DFT results

compound	space group	system	functional	remark	theoretical Eg [eV]
KRhSe2	R3m, No. 160	-	mBEEF	-	1.3
MgNaP	P-6m2, No. 187	-	PBEsol	-	0.3
NiTa	P4/nmm, No. 129	+1.5% equibiaxial strain in (001), other strain components zero	mBEEF	-	0.0
InGa2Al3As4BiSb	Cm	-	r²SCAN0	-	1.4
Li2NaInCl6	R3	-0.8% biaxial strain in the (10-10) plane	GW (G0W0 from HSE06)	-	6.8
CaRh2Y	P4/mmm, No. 123	-	HSE06	-	0.0
Nb5Zn	P-62m, No. 189	-	HSE06	-	0.0
Ba2SeF2	I4/mmm	-	PBEsol	-	2.8
Ta2WCO2	Amm2	-	PBEsol	-	0.0
ScInN2	R-3m	at 4 GPa	HSE06	-	3.1
B2Mn2Tb	I4/mmm, No. 139	-	PBEsol+SOC	not the ground state	0.0
Ga4Al2P3As3	P-4m2	-	HSE06	-	1.9
Ir2Ni	P-3m1, No. 164	uniaxial strain ∥ [11-20]: -2%	HISS	-	0.0
BaInGe	P3m1	-	HSE06	-	0.0
Al3PtRu2	P4/mmm, No. 123	-	HSE06	-	0.0
Se4Sr5Te	I4/m, No. 87	-	HSE06	-	2.9